Calculated properties

| crystal | symmetry | theory | remark | result |
|---|---|---|---|---|
| Mn5CrO8 | #12 | r2SCAN+U | the magnetic order is undecided | largest atomic moment 4.00 μB; magnetisation 0.00 T; lead of parallel spins over the best other order -31 meV per magnetic atom |
| TlV2Te4 | #12 | r2SCAN+rVV10 | the magnetic order is undecided | largest atomic moment 1.96 μB; magnetisation 0.00 T; size of the spin polarisation at Fermi level 0.00 %; lead of parallel spins over the best other order -5 meV per magnetic atom |
| Co3Zn2Ge2 | #166 | r²SCAN | the magnetic order is undecided | largest atomic moment 0.48 μB; magnetisation 0.07 T; size of the spin polarisation at Fermi level 16 %; lead of parallel spins over the best other order -1.9 meV per magnetic atom |
| Fe2BiO | #141 | r²SCAN | - | largest atomic moment 2.88 μB; magnetisation 0.00 T; size of the spin polarisation at Fermi level 0.00 %; lead of parallel spins over the best other order -88 meV per magnetic atom |
| Ni6AlSn | #225 | r²SCAN | - | largest atomic moment 0.25 μB; magnetisation 0.15 T; size of the spin polarisation at Fermi level 54 %; lead of parallel spins over the best other order 11 meV per magnetic atom |
| Ti4MnBi2 | #140 | r²SCAN | - | largest atomic moment 2.33 μB; magnetisation 0.08 T; size of the spin polarisation at Fermi level 78 %; lead of parallel spins over the best other order 27 meV per magnetic atom |
| LaCo2AsN | #63 | r²SCAN | - | largest atomic moment 1.43 μB; magnetisation 0.00 T; size of the spin polarisation at Fermi level 0.00 %; lead of parallel spins over the best other order -20.1 meV per magnetic atom |
| Zr4Co2In5 | #10 | r²SCAN | - | largest atomic moment 1.07 μB; magnetisation 0.00 T; size of the spin polarisation at Fermi level 0.00 %; lead of parallel spins over the best other order -35 meV per magnetic atom |